Calculated properties

compound, system, theory, remark, result
a-InGaZnO4 (cooling rate 270 K/ps), "In atom (bonded to 4 O; 3.65 Å from the defect) at an O vacancy (charge 0; the missing O was bonded to 1 In, 2 Ga and 1 Zn; nearest metals In at 1.2 Å, Ga at 1.7 Å, Ga at 2.3 Å, Zn at 2.6 Å and In at 3.6 Å)", r²SCAN, not checked against measurements; a learned potential made the glass; with the core hole its sign may differ, initial-state In 1s binding-energy shift (relative to its element's mean in the defect-free film) 0.57 eV; initial-state In 1s binding-energy shift (relative to the same atom without the defect) 0.06 eV
amorphous SiO2 with 4.1 OH per nm², "reaction O-H* + Mo(NMe2)4 → O-Mo(NMe2)3* + HNMe2 (Mo(NMe2)4 = tetrakis(dimethylamido)molybdenum) at a full inhibitor layer of acetic acid (bound by AcOH + OH* → C2H3O2* + H2O; 3.4 per nm²), less one molecule per cell,, 1.45 nm² cell, gas at 10 Pa", transition-state theory on rev-vdW-DF2//r2SCAN+rVV10, "not checked against measurements; from a constrained structure, not a true saddle; one patch of a glass that a learned potential made; the slab has a lower form; with estimated vibrations", Arrhenius activation energy of the reaction from the adsorbed state (250 °C) 0.13 eV; log10 of the rate constant of the reaction from the adsorbed state in s⁻¹ (250 °C) 11.9; log10 of the reverse rate constant in s⁻¹ (250 °C) 5.4; log10 of the reaction probability per collision (250 °C) -5.2